Calculated properties

Calculations on tetragonal BaThSbS (P4/nmm) with r2SCAN+rVV10 yield a volume of 32 Å³ per atom.
Calculations on trigonal calcium magnesium beryllium nitride (CaMgBe4N4) (P-3m1) with r²SCAN yield a density of 3.13 g/cm³, an energy above competing phases of 59 meV/atom and a cohesive energy of 5.00 eV/atom.
With HSE06, we obtain for triclinic HAsO3 (P-1) a theoretical least direct gap of 4.93 eV.
With NEVPT2, we obtain for β-MgSO4 an energy of Ni²⁺'s ³T2 band of 0.77 eV, an energy of Ni²⁺'s ³T1(F) band of 1.41 eV and an energy of Ni²⁺'s ³T1(P) band of 3.10 eV.
With r²SCAN, we obtain for orthorhombic intermetallic CsBaAu3 (Pmmn) a magnetic moment of 0.0 μB per atom.
With r²SCAN, we obtain for cubic sodium barium osmium oxide (NaBa2OsO6) (Fm-3m) a density of 6.84 g/cm³, an energy above competing phases of -81 meV/atom and a cohesive energy of 5.22 eV/atom.
Calculations on monoclinic Li7Co(O2)8 (C2/m) with r2SCANh yield a density of 2.89 g/cm³ and an energy above competing phases of 110 meV/atom.
With r²SCAN, we obtain for orthorhombic potassium tantalum selenide (KTaSe3) (Pnma) (elements: metals) an energy of the cheapest swap of two unlike atoms of 3.18 eV.
With r2SCAN+rVV10, we obtain for the (102) surface plane of tetragonal lead cadmium bromide (PbCdBr4) (I4_1/a) a surface energy of 0.3 J/m².
Calculations on the (21-30) surface plane of hexagonal barium scandium silicide (BaScSi3) (P6/mmm) with r2SCAN+rVV10 (remark: perhaps lowered by a distortion) yield a surface energy of 0.8 J/m².
With the study of a defect (r2SCAN+rVV10, against HSE06's band edges), we obtain for carbon substituting for nitrogen (C_N) in orthorhombic N2O (Pnma) a defect's formation energy in mid-gap, under the growth that favours it of 4.13 eV.
Calculations on Th2Pt2In (P4/mbm) with r²SCAN yield a density of 13.34 g/cm³, an energy above competing phases of -29 meV/atom, a cohesive energy of 6.33 eV/atom and a states at Fermi level of 0.63 per eV per atom.